Computed values

| formula | space group | system | functional | remark | result |
|---|---|---|---|---|---|
| MeCHO adsorbed on β-Si3N4(0001) with 6.0 F and 6.0 NH per nm² | - | coverage 0.67 per nm², intact | RPBE-D3//r²SCAN+rVV10 | not checked against measurements | adsorption energy (negative if bound) -0.44 eV |
| amorphous indium gallium zinc oxide (In:Ga:Zn = 4:2:3 in atomic ratio) with interstitial hydrogen | - | - | r2SCAN meta-GGA | a learned potential made the glass; not checked against measurements; the RPA puts such levels lower in energy; some of its traps are shallow in r2SCAN, and may ionise in a larger cell | standard deviation over samples of the transition level (+1/-1, between each charge's most stable site) 0.22 eV |
| a-In–Ga–Zn–O with cation ratio In:Ga:Zn = 2:2:1 | - | Ga atom (bonded to 4 O at 1.82 to 1.90 Å) (the higher in coupling of 2 such), defect-free, quenched sample 4 | r²SCAN with semicore states | such values missed their lab check; a learned potential made the glass | quadrupole coupling C_Q of ⁷¹Ga 17.7 MHz |
| ScRh3 | Pm-3m | - | TASK | not checked against measurements | ballistic conductance per area (across the (001) plane) 0.970 ×10¹⁵ S/m²; ballistic conductance per area (across the (110) plane) 0.933 ×10¹⁵ S/m²; ballistic conductance per area (across the (111) plane) 0.929 ×10¹⁵ S/m²; ballistic conductance per area (mean over all planes) 0.946 ×10¹⁵ S/m² |
| loss of one H atom from adsorbed MoO(OH)Cl₂ to the surface, forming MoO₂Cl₂* and H*, on Si-terminated Mo₅Si₃(110) | - | - | harmonic transition-state theory on optB88-vdW//rev-vdW-DF2 | the same calculation in rev-vdW-DF2 missed its lab check on barriers; a lower path, on which other bonds change too, may exist; the barrier may be far too high, as the path may not begin at the reactant's lowest pose | log10 of the backward rate constant in s⁻¹ (300 °C, per site at unit coverages) 2.5 |
| α-cristobalite SiO₂(101) surface with 4.9 single silanols/nm² | - | etch step (*O)3SiCl + HF(g) + H2O(g) → (*O)2SiClF + *OH + H2O(g) (HF breaking the Si-O back bond, with H2O as the proton's relay), 1.63 nm² cell | r²SCAN+rVV10 | not checked against measurements; a better way to the gas may need less | desorption energy of the gaseous product 0.53 eV |
| gas-phase electron-impact dissociative ionization H₃PO₃ + e⁻ → HOPHO₂⁺ (rearranged) + H + 2e⁻ | - | parent molecule: phosphonic acid | CCSD(T)//ωB97X-D3(BJ) | not checked against measurements | thermochemical threshold energy at 0 K 12.03 eV |
| a free-standing (011) film of 6 cation layers cut from polar orthorhombic (Pca21) ZrO2 | - | polar axis c, with 3 H2O taken up on each face and 1 × (H⁺ taken off on the positive face and H⁺ added on the negative face) per 38 Å² cell | one-shot HSE06 on r²SCAN+rVV10 orbitals and geometries | this method missed its lab check; sensitive to the arrangement of H; the k-mesh can miss a band edge | ionisation energy (from the bulk band edge, polarization's positive face) 7.21 eV; ionisation energy (from the bulk band edge, polarization's negative face) 6.93 eV |
| bare Ir(111) | - | F atom (bonded to Ti, and to Ir of the surface; one of 2 alike) of intact adsorbed TiF4, coverage 0.98 per nm² | r²SCAN ΔSCF on r²SCAN+rVV10 geometries | not checked against measurements | core-level F 1s binding-energy shift (relative to F bonded to Ti in gaseous TiF4, after adding the adsorbate-free surface's work function) -3.87 eV; initial-state part of the F 1s shift (relative to F bonded to Ti in gaseous TiF4, after adding the adsorbate-free surface's work function) -0.75 eV; final-state (screening) part of the F 1s shift (relative to F bonded to Ti in gaseous TiF4, after adding the adsorbate-free surface's work function) -3.12 eV |
| bare (0001) surface of α-Al₂O₃ | - | Cl atom (bonded to Si, and to Al of the surface) of intact adsorbed SiMe3Cl, coverage 0.73 per nm² | r²SCAN ΔSCF on r²SCAN+rVV10 geometries | its lab check passed, but had no case like this; at best metastable, as a reacted form is lower | core-level Cl 2p3/2 binding energy (from the vacuum level of the adsorbate-free surface, calibrated to one measured line) 205.98 eV |
| P4mm BaTiO₃(001) ferroelectric capacitor with RuO₂-terminated SrRuO₃(001) top and bottom electrodes in short circuit | - | 17 cation planes thick, ending in BaO, at -3% biaxial strain, cubic perovskite SrRuO3 strained to fit the film, abrupt single-domain model | RPBE on r²SCAN+rVV10 geometries | the same calculation in r2SCAN+rVV10 missed its lab check; sensitive to the k-mesh; sensitive to spin; carriers spilled into the film in r2SCAN+rVV10, so barriers and fields reflect a pinned band edge, not the interface; includes any change in the interface's bonding | change in the electron barrier on polarization switching (pointing away from the electrode minus toward it) 1.30 eV |
| SiH4 adsorbed on Si-terminated tetragonal MoSi2(112) precovered with 12.1 O per nm² | - | 1.24 nm² cell | r²SCAN+rVV10//rev-vdW-DF2 | the same calculation in rev-vdW-DF2 missed its lab check on clean surfaces; the surface itself rearranges; the layer has a lower arrangement that the search missed; may include a further rebuilding of the surface | adsorption energy (negative if bound) -0.43 eV |